Relaxed structures from a DFT study of Mo(CO) adsorbed on Mo/Si-terminated tetragonal MoSi2(110)

They can include metastable forms and reference structures, such as a clean host or a free molecule. Learned potentials proposed many of the starting structures, and made any amorphous part.

A slab (CMo29OSi56), relaxed in rev-vdW-DF2 with the first 42 atoms held:
87
Lattice="12.0174 0 0 -6.0044 10.4182 0 0 0 22.5" pbc="T T F"
Si 10.746 0.245 6
Mo 8.155 0.744 6
Si 5.564 1.243 6
Si 3.021 1.733 6
Mo 0.43 2.232 6
Si 9.857 2.732 6
Si 7.314 3.222 6
Mo 4.723 3.721 6
Si 2.132 4.22 6
Si -0.411 4.71 6
Mo -3.002 5.209 6
Si 6.424 5.708 6
Si 3.881 6.198 6
Mo 1.29 6.697 6
Si -1.301 7.197 6
Si -3.844 7.686 6
Mo 5.583 8.186 6
Si 2.992 8.685 6
Si 0.449 9.175 6
Mo -2.142 9.674 6
Si -4.733 10.173 6
Mo 0 0 8.274
Si 9.426 0.499 8.274
Si 6.884 0.989 8.274
Mo 4.293 1.488 8.274
Si 1.702 1.988 8.274
Si -0.841 2.477 8.274
Mo 8.585 2.977 8.274
Si 5.994 3.476 8.274
Si 3.451 3.966 8.274
Mo 0.86 4.465 8.274
Si -1.731 4.964 8.274
Si 7.744 5.454 8.274
Mo 5.153 5.953 8.274
Si 2.562 6.452 8.274
Si 0.019 6.942 8.274
Mo -2.572 7.441 8.274
Si 6.854 7.941 8.274
Si 4.312 8.431 8.274
Mo 1.721 8.93 8.274
Si -0.871 9.429 8.274
Si -3.413 9.919 8.274
Mo 8.158 0.756 10.511
Mo 0.429 2.219 10.501
Mo 4.72 3.735 10.495
Mo -3.002 5.229 10.539
Mo 1.296 6.698 10.54
Si -1.286 7.202 10.549
Mo 5.577 8.187 10.519
Si 3.001 8.692 10.529
Si 10.735 0.249 10.575
Si 5.565 1.258 10.567
Si 3.017 1.74 10.561
Si 9.856 2.727 10.561
Si 7.307 3.237 10.553
Si 2.135 4.213 10.56
Si -0.414 4.685 10.571
Si 6.421 5.712 10.564
Si 3.872 6.2 10.573
Si -3.856 7.689 10.57
Si 0.441 9.188 10.597
Mo -2.144 9.66 10.569
Si -4.734 10.171 10.57
Mo 4.284 1.555 12.712
Mo 8.57 2.988 12.698
Mo 0.875 4.395 12.716
Mo 5.149 5.968 12.711
Mo 5.998 10.407 12.711
Si 6.92 1.033 12.831
Si 1.673 1.952 12.812
Si -0.826 2.447 12.814
Si 5.963 3.499 12.803
Si 3.47 4.004 12.804
Si 7.735 5.449 12.827
Si -0.039 6.679 12.777
Mo -2.548 7.436 12.823
Si 6.809 7.946 12.831
Si 4.293 8.44 12.831
Mo 1.655 8.921 12.77
Si 9.371 0.502 12.865
Si -1.792 4.896 12.865
Si 2.552 6.463 12.902
Si -3.452 9.935 12.868
Si -0.985 9.64 12.982
Mo 0.135 8.234 14.5
C -2.753 7.294 14.812
O -2.883 7.219 15.97

A slab (CMo29OSi56), relaxed in rev-vdW-DF2 with the first 42 atoms held:
87
Lattice="12.0174 0 0 -6.0044 10.4182 0 0 0 22.5" pbc="T T F"
Si 10.746 0.245 6
Mo 8.155 0.744 6
Si 5.564 1.243 6
Si 3.021 1.733 6
Mo 0.43 2.232 6
Si 9.857 2.732 6
Si 7.314 3.222 6
Mo 4.723 3.721 6
Si 2.132 4.22 6
Si -0.411 4.71 6
Mo -3.002 5.209 6
Si 6.424 5.708 6
Si 3.881 6.198 6
Mo 1.29 6.697 6
Si -1.301 7.197 6
Si -3.844 7.686 6
Mo 5.583 8.186 6
Si 2.992 8.685 6
Si 0.449 9.175 6
Mo -2.142 9.674 6
Si -4.733 10.173 6
Mo 0 0 8.274
Si 9.426 0.499 8.274
Si 6.884 0.989 8.274
Mo 4.293 1.488 8.274
Si 1.702 1.988 8.274
Si -0.841 2.477 8.274
Mo 8.585 2.977 8.274
Si 5.994 3.476 8.274
Si 3.451 3.966 8.274
Mo 0.86 4.465 8.274
Si -1.731 4.964 8.274
Si 7.744 5.454 8.274
Mo 5.153 5.953 8.274
Si 2.562 6.452 8.274
Si 0.019 6.942 8.274
Mo -2.572 7.441 8.274
Si 6.854 7.941 8.274
Si 4.312 8.431 8.274
Mo 1.721 8.93 8.274
Si -0.871 9.429 8.274
Si -3.413 9.919 8.274
Mo 8.141 0.747 10.518
Si 5.563 1.238 10.535
Mo 0.415 2.231 10.534
Mo 4.742 3.74 10.531
Si 2.089 4.203 10.542
Mo -2.998 5.208 10.511
Si 6.455 5.705 10.537
Si 3.869 6.226 10.547
Mo 1.286 6.699 10.514
Mo 5.579 8.162 10.523
Mo -2.143 9.665 10.517
Si 10.739 0.237 10.563
Si 2.996 1.729 10.62
Si 9.861 2.722 10.567
Si 7.323 3.223 10.55
Si -0.416 4.708 10.588
Si -1.296 7.197 10.56
Si -3.845 7.684 10.569
Si 2.988 8.699 10.575
Si 0.434 9.177 10.578
Si -4.733 10.179 10.577
Si 3.404 4.218 12.611
Mo 8.58 2.977 12.709
Mo -2.557 7.431 12.708
Mo 1.699 8.948 12.715
Mo 5.984 10.364 12.71
Si 9.403 0.506 12.821
Si 6.872 0.976 12.847
Mo 4.24 1.562 12.792
Si 6.035 3.439 12.8
Mo 0.904 4.475 12.766
Si -1.744 4.964 12.815
Si 7.789 5.449 12.829
Mo 5.18 5.962 12.786
Si 0.017 6.916 12.815
Si 6.849 7.949 12.833
Si 4.315 8.412 12.844
Si -3.407 9.87 12.833
Si -0.827 2.462 12.858
Si 2.492 6.547 12.859
Si -0.921 9.476 12.864
Si 1.479 1.772 13.408
Mo 3.218 2.947 14.523
C 4.783 5.116 14.545
O 4.475 4.566 15.586

A slab (CMo29OSi56), relaxed in rev-vdW-DF2 with the first 42 atoms held:
87
Lattice="12.0174 0 0 -6.0044 10.4182 0 0 0 22.5" pbc="T T F"
Si 10.746 0.245 6
Mo 8.155 0.744 6
Si 5.564 1.243 6
Si 3.021 1.733 6
Mo 0.43 2.232 6
Si 9.857 2.732 6
Si 7.314 3.222 6
Mo 4.723 3.721 6
Si 2.132 4.22 6
Si -0.411 4.71 6
Mo -3.002 5.209 6
Si 6.424 5.708 6
Si 3.881 6.198 6
Mo 1.29 6.697 6
Si -1.301 7.197 6
Si -3.844 7.686 6
Mo 5.583 8.186 6
Si 2.992 8.685 6
Si 0.449 9.175 6
Mo -2.142 9.674 6
Si -4.733 10.173 6
Mo 0 0 8.274
Si 9.426 0.499 8.274
Si 6.884 0.989 8.274
Mo 4.293 1.488 8.274
Si 1.702 1.988 8.274
Si -0.841 2.477 8.274
Mo 8.585 2.977 8.274
Si 5.994 3.476 8.274
Si 3.451 3.966 8.274
Mo 0.86 4.465 8.274
Si -1.731 4.964 8.274
Si 7.744 5.454 8.274
Mo 5.153 5.953 8.274
Si 2.562 6.452 8.274
Si 0.019 6.942 8.274
Mo -2.572 7.441 8.274
Si 6.854 7.941 8.274
Si 4.312 8.431 8.274
Mo 1.721 8.93 8.274
Si -0.871 9.429 8.274
Si -3.413 9.919 8.274
Mo 8.152 0.736 10.513
Mo 0.431 2.231 10.546
Si 7.308 3.212 10.529
Mo 4.724 3.72 10.522
Mo 9.006 5.201 10.539
Mo 1.292 6.695 10.516
Mo 5.585 8.173 10.502
Mo -2.139 9.686 10.509
Si 10.747 0.239 10.564
Si 5.572 1.24 10.575
Si 3.019 1.736 10.568
Si 9.87 2.722 10.608
Si 2.129 4.221 10.58
Si -0.407 4.694 10.572
Si 6.431 5.703 10.568
Si 3.886 6.194 10.564
Si -1.298 7.218 10.565
Si -3.847 7.693 10.561
Si 2.998 8.673 10.557
Si 0.451 9.176 10.565
Si -4.731 10.167 10.563
Mo 4.305 1.499 12.715
Mo 0.839 4.487 12.748
Si -1.64 5.213 12.75
Mo 5.165 5.932 12.716
Mo -2.588 7.502 12.715
Mo 1.742 8.925 12.708
Mo 6.014 10.369 12.712
Si 9.414 0.456 12.809
Mo 8.614 2.959 12.787
Si 6.002 3.454 12.808
Si 3.472 3.961 12.824
Si 2.561 6.428 12.811
Si 6.834 7.918 12.816
Si 4.346 8.405 12.805
Si -0.889 9.451 12.819
Si -3.392 9.954 12.813
Si 6.931 0.971 12.855
Si 1.718 1.991 12.853
Si 7.769 5.466 12.872
Si 0.091 6.994 12.855
Si -0.713 2.333 13.065
Mo -1.988 3.758 14.586
C 8.292 3.329 15.532
O 7.302 3.102 16.105

A slab (CMo29OSi56), relaxed in rev-vdW-DF2 with the first 42 atoms held:
87
Lattice="12.0174 0 0 -6.0044 10.4182 0 0 0 22.5" pbc="T T F"
Si 10.746 0.245 6
Mo 8.155 0.744 6
Si 5.564 1.243 6
Si 3.021 1.733 6
Mo 0.43 2.232 6
Si 9.857 2.732 6
Si 7.314 3.222 6
Mo 4.723 3.721 6
Si 2.132 4.22 6
Si -0.411 4.71 6
Mo -3.002 5.209 6
Si 6.424 5.708 6
Si 3.881 6.198 6
Mo 1.29 6.697 6
Si -1.301 7.197 6
Si -3.844 7.686 6
Mo 5.583 8.186 6
Si 2.992 8.685 6
Si 0.449 9.175 6
Mo -2.142 9.674 6
Si -4.733 10.173 6
Mo 0 0 8.274
Si 9.426 0.499 8.274
Si 6.884 0.989 8.274
Mo 4.293 1.488 8.274
Si 1.702 1.988 8.274
Si -0.841 2.477 8.274
Mo 8.585 2.977 8.274
Si 5.994 3.476 8.274
Si 3.451 3.966 8.274
Mo 0.86 4.465 8.274
Si -1.731 4.964 8.274
Si 7.744 5.454 8.274
Mo 5.153 5.953 8.274
Si 2.562 6.452 8.274
Si 0.019 6.942 8.274
Mo -2.572 7.441 8.274
Si 6.854 7.941 8.274
Si 4.312 8.431 8.274
Mo 1.721 8.93 8.274
Si -0.871 9.429 8.274
Si -3.413 9.919 8.274
Mo 8.159 0.741 10.515
Si 5.584 1.269 10.549
Si 2.996 1.747 10.539
Mo 0.427 2.215 10.5
Mo 4.724 3.714 10.533
Mo 9.012 5.203 10.52
Mo 1.304 6.691 10.522
Si -3.844 7.678 10.539
Mo 5.59 8.185 10.519
Si 0.479 9.142 10.543
Mo -2.153 9.698 10.533
Si 10.741 0.238 10.561
Si 9.862 2.724 10.555
Si 7.316 3.235 10.577
Si 2.132 4.215 10.572
Si -0.406 4.715 10.575
Si 6.435 5.71 10.583
Si 3.878 6.199 10.566
Si -1.276 7.185 10.62
Si 2.994 8.677 10.589
Si -4.739 10.169 10.552
Si -0.738 9.652 12.614
Mo 8.608 2.974 12.705
Mo 0.859 4.401 12.72
Mo 5.155 5.974 12.712
Mo 6.01 10.394 12.708
Si 9.409 0.464 12.816
Mo 4.271 1.519 12.789
Si 1.657 1.961 12.822
Si -0.833 2.448 12.798
Si 3.477 4.006 12.842
Si -1.738 4.936 12.822
Si 2.537 6.457 12.843
Mo -2.492 7.487 12.794
Si 6.866 7.91 12.84
Si 4.324 8.426 12.814
Mo 1.676 8.956 12.767
Si -3.462 9.894 12.806
Si 6.972 1.06 12.858
Si 5.965 3.512 12.868
Si 7.814 5.459 12.877
Si 0.148 6.649 13.468
C 4.327 0.592 14.55
Mo -1.036 8.41 14.532
O -1.6 10.383 15.59
